Q: What does PBEsol give for Br1 F6 Rb1 [R3̄m, #166] (remark: doubtful)?
A: The m_e* is 2.85 m₀.

Q: What does PBEsol+DMFT give for Na substituting for La in T′-La2CuO4 [I4/mmm] (1 in 10)?
A: The largest lasting magnetic moment of any d shell in the paramagnetic regime is 0.018 μ_B and the max. d-shell μ_inst is 0.422 μ_B.

Task: estimate the GW (G0W0@r²SCAN) result for a neutral nitrogen monovacancy (V_N) (site 4 of 6) in scandium gallium aluminum nitride (ScGa₄AlN₆) [P3m1, #156] (supercell size: 36 atoms).
Answer: theoretical max. energy gap near E_F 1.508 eV and theoretical electronic gap between occupied and empty levels 1.240 eV

Q: What does vdW-DF-cx give for copper silver oxide (Cu₃Ag₃O₂) [P1, #1]?
A: The D(E) averaged from about 0.4 eV below to about 0.4 eV above E_F is 0.289 states/eV per atom.

Task: estimate the r2SCAN result for a (112̄0)-oriented surface of cadmium mercury zinc telluride (CdHgZnTe₃) [P3m1, #156] (9.0 Å slab).
Answer: surface energy 0.20 J/m2

Q: What does r²SCAN+rVV10 give for AgCu₅Zn₄ intermetallic [P4/mmm, #123]?
A: The heat of formation is -0.07 eV per atom.

Task: estimate the vdW-DF2 result for a (100)-oriented surface of Ca₂Pb intermetallic [Pnma, #62] (11.0 Å slab).
Answer: ionization potential 3.20 eV

Q: What does HSE06 give for a neutral arsenic-on-gallium antisite defect (As_Ga) (site 1 of 2) in ordered In₀.₅Ga₀.₅As [I4̄2m, #121] (32-atom simulation cell, with respect to the elemental phases) (remark: doubtful: it includes the strain energy of another functional's geometry)?
A: The defect formation energy is 2.46 eV.

Task: estimate the HSE06 result for a (001)-oriented surface of nickel vanadium oxide (NiVO₄) [C2/m, #12] (18.0 Å slab) (remark: doubtful: it includes the strain energy of another functional's geometry).
Answer: surface energy 0.26 J/m2

Q: What does HSEsol give for the (001) surface of Cu2ZrSSeTe [C2/m] (21.1 Å film)?
A: The E_vac − E_CBM is 3.71 eV.

Q: What does SevenNet-0 (machine-learned potential) give for a neutral iron monovacancy (V_Fe) (site 2 of 2) in HfFe₆Ga₆ intermetallic [Immm, #71] (26-atom simulation cell, with respect to the elemental phases)?
A: The defect formation energy is 1.03 eV.

Task: estimate the HSE06 result for a (100)-oriented surface of potassium thallium vanadium selenide (K₂TlVSe₄) [I4̄2m, #121] (7.8 Å slab).
Answer: surface energy 0.16 J/m2

Task: estimate the r2SCAN result for substitutional germanium on the aluminum site (Ge_Al) (next to 2 Ir and 6 Rh) in IrRh₅Al₆ intermetallic [C2/m, #12] (sublattice concentration 1/18).
Answer: substitution energy 2.13 eV

Task: estimate the r²SCAN+SOC result for a (110)-oriented surface of CsCl-type LaAg (8.0 Å slab).
Answer: E_vac − E_F 2.96 eV

Task: estimate the r2SCAN result for LiLaSn₂ intermetallic [Cmcm, #63].
Answer: unit-cell parameter a 4.626 angstrom, b 19.26 angstrom, unit cell dimension c 4.546 angstrom, density ρ 6.287 g/cm³, average nearest-neighbor distance 2.816 angstrom and minimum distance between any two atoms 2.556 angstrom

Q: What does r2SCAN give for a (100)-oriented surface of BaGaAl intermetallic [P4/nmm, #129] (8.9 Å slab)?
A: The E_vac − E_F is 2.73 eV.